First-principles data

the Σ27 (115)[1-10] symmetric tilt grain boundary in rock-salt MgO by DFT-PBEsol (remark: from thin grains and few k-points, so it can be tenths of an eV off; the two grains' band edges are offset, which narrows the gap) → highest occupied level relative to the bulk valence band maximum 0.01 eV, lowest empty level relative to the bulk conduction band minimum -1.18 eV
Σ15 (5-12)[11-2] symmetric tilt grain boundary in diamond-cubic Ge by DFT-r2SCAN (remark: from thin grains and few k-points, so it can be tenths of an eV off; may depend on the cell's size) → highest occupied level relative to the bulk valence band maximum -0.16 eV, lowest empty level relative to the bulk conduction band minimum 0.11 eV